Computed values

formula  system  functional  remark  result
a-In–Ga–Zn–O with cation ratio In:Ga:Zn = 2:1:3  Zn atom (neighbours O at 1.93, 1.93, 1.98 and 2.01 Å; nearest metal Zn at 2.84 Å; 4.86 Å from the defect) at an O vacancy (charge +1; the missing O was bonded to 1 In and 2 Zn; nearest metals In at 1.4 Å, Zn at 2.5 Å, Zn at 2.8 Å, In at 3.0 Å and Zn at 3.2 Å)  LAK on r2SCAN geometries  not checked against measurements; a learned potential made the glass; the isotropic part lacks core polarization; this form is never the stable one in HSE06  isotropic ⁶⁷Zn hyperfine coupling 17.5 MHz; principal ⁶⁷Zn hyperfine value (smallest in size) 16.0 MHz; principal ⁶⁷Zn hyperfine value (middle in size) 16.2 MHz; principal ⁶⁷Zn hyperfine value (largest in size) 20.5 MHz
a-In–Ga–Zn–O with cation ratio In:Ga:Zn = 5:1:3  O atom (bonded to 3 In; 1.69 Å from the defect) at interstitial H (charge +1; as a hydroxyl; nearest metals In at 2.5 Å, In at 2.5 Å, In at 3.0 Å, In at 3.0 Å and In at 3.0 Å)  HSE06 on r2SCAN geometries  such values missed their lab check; a learned potential made the glass  quadrupole coupling C_Q of ¹⁷O 3.19 MHz
clean Mo(110) surface  tricarbonyl(cycloheptatriene)molybdenum adsorbed on a full inhibitor layer of acetylacetone (enol) (bound by Hacac → C5H7O2* + ½ H2; 3.3 per nm²), less one molecule per cell,, supercell area 1.54 nm², p_gas = 10 Pa  transition-state theory on r2SCAN+rVV10  not checked against measurements; with estimated vibrations  log10 of the equilibrium fractional coverage by the intact molecule, ignoring reactions (250 °C) -0.6
freestanding Hf₀.₅Zr₀.₅O₂ membrane with (100) faces and 8 cation layers, derived from the tetragonal P42/nmc polymorph  indexing basis (a, b, c) = (3.6, 3.6, 5.2) Å, interleaved Hf and Zr planes, ε∥ = +3% (biaxial), both faces bare  one-shot HSE06 on r2SCAN+rVV10 orbitals and geometries  not checked against measurements; it may have no barrier to the lower form; only metastable; the k-mesh can miss a band edge  ionisation energy (mean of both faces) 7.28 eV; electron affinity (mean of both faces) 1.92 eV; calculated band gap (counting any surface states) 5.36 eV